monoclinic Al4Ga2La3 in C2/m was studied in DFT-r2SCAN, where its imaginary part of the interband dielectric function at 3 eV equals 13 and its imaginary part of the interband dielectric function at 5 eV equals 9.6.

Within DFT-r2SCAN, tetragonal Al5NbRh4 in P4/mmm is found to have an imaginary part of the interband dielectric function at 0.5 eV of 51, an imaginary part of the interband dielectric function at 0.75 eV of 31, an imaginary part of the interband dielectric function at 1 eV of 29, an imaginary part of the interband dielectric function at 1.25 eV of 28, an imaginary part of the interband dielectric function at 1.5 eV of 24 and an imaginary part of the interband dielectric function at 2 eV of 17.